DFT results

hexagonal LiNbSi2P4 [#194] was studied in r²SCAN+rVV10, where its magnetic moment per atom equals 0.00 μB per atom.

Within r²SCAN+D4, PTeCl9 [Ima2] is found to have a magnetic moment per atom of 0.00 μB per atom.

orthorhombic ZnGeP2 [#26] was studied in DFT (r2SCAN), where its magnetic moment per atom equals 0.00 μB per atom.

Within DFT (r2SCAN), tetragonal Sr2RhH4 [#139] is found to have a magnetic moment per atom of 0.00 μB per atom.

Li2CaSn2 [I4/mmm] was studied in DFT-PBE, where its magnetic moment per atom equals 0.00 μB per atom.

Within DFT (r2SCAN), Na5Pt6Ge6 [Im-3m] is found to have a magnetic moment per atom of 0.00 μB per atom.

monoclinic ordered Cs0.5Rb0.5PbBr3 [#6] was studied in r²SCAN+rVV10, where its magnetic moment per atom equals 0.00 μB per atom.

orthorhombic Ba3Sr2Ge3 [#69] was studied in DFT (r2SCAN), where its magnetic moment per atom equals 0.00 μB per atom.

tetragonal Cs3PdH3 [#123] was studied in DFT (r2SCAN), where its magnetic moment per atom equals 0.00 μB per atom.

rhombohedral SrPt2Ge [#166] was studied in DFT (r2SCAN), where its magnetic moment per atom equals 0.00 μB per atom.

orthorhombic K2PdC2 [#71] was studied in DFT (r2SCAN), where its magnetic moment per atom equals 0.00 μB per atom.

orthorhombic AgZnAl [#62] was studied in DFT (r2SCAN), where its magnetic moment per atom equals 0.00 μB per atom.

orthorhombic CsPdTlAs2 [#51] was studied in DFT (r2SCAN), where its magnetic moment per atom equals 0.00 μB per atom.

BeGa2Se4 [I-4] was studied in DFT (r2SCAN), where its magnetic moment per atom equals 0.00 μB per atom.

SrPr4Pt5 [Cmcm] was studied in r²SCAN+rVV10 (remark: 4f moments left out), where its magnetic moment per atom equals 0.00 μB per atom.

Within DFT (r2SCAN), orthorhombic YbNiAl4 [#63] is found to have a magnetic moment per atom of 0.00 μB per atom.

Within DFT (r2SCAN), tetragonal Pt4Cd2Si [#123] is found to have a magnetic moment per atom of 0.00 μB per atom.

Within DFT (r2SCAN), cubic FeSeS [#198] is found to have a magnetic moment per atom of 0.00 μB per atom.

Within r²SCAN+rVV10, monoclinic KGeClF2 [#11] is found to have a magnetic moment per atom of 0.00 μB per atom.

tetragonal ReGaSi [#129] was studied in r²SCAN+rVV10, where its magnetic moment per atom equals 0.00 μB per atom.

tetragonal PdAu3 [#139] was studied in DFT (r2SCAN), where its magnetic moment per atom equals 0.00 μB per atom.

AgICl2 [C2/m] was studied in r²SCAN+D4, where its magnetic moment per atom equals 0.00 μB per atom.

rhombohedral GeCl3 [#148] was studied in rev-vdW-DF2, where its magnetic moment per atom equals 0.00 μB per atom.

Within DFT (r2SCAN), tetragonal CsCo4P3 [#99] is found to have a magnetic moment per atom of 0.00 μB per atom.

rhombohedral CuAsTe2 [#160] was studied in hybrid DFT (HSE06), where its magnetic moment per atom equals 0.00 μB per atom.

Within DFT (r2SCAN), orthorhombic Y2Mo3Sn4 [#71] (remark: the magnetic order is undecided) is found to have a magnetic moment per atom of 0.10 μB per atom.

Within DFT (r2SCAN), cubic Ni2FeGa [#225] is found to have a magnetic moment per atom of 0.94 μB per atom. In the lab, Ni2FeGa (orthorhombic martensite) shows a saturation moment per atom of 0.792 μB (5 K).

Within DFT (r2SCAN), tetragonal MoReB2 [#109] is found to have a magnetic moment per atom of 0.00 μB per atom.

monoclinic BeGeO3 [#12] was studied in DFT (r2SCAN), where its magnetic moment per atom equals 0.00 μB per atom.

Within DFT (r2SCAN), ullmannite (NiSbS) is found to have a magnetic moment per atom of 0.00 μB per atom.

Within r²SCAN+rVV10, orthorhombic Rb2NaAlBi2 [#72] is found to have a magnetic moment per atom of 0.00 μB per atom.

rhombohedral Ra3Ho4O9 [#155] was studied in DFT (r2SCAN) (remark: 4f moments left out), where its magnetic moment per atom equals 0.00 μB per atom.